Crystal & Space group & Functional & Computed bandgap [eV] \\
\hline
YSnSi & Cmcm & DFT (r2SCAN) & 0.00 \\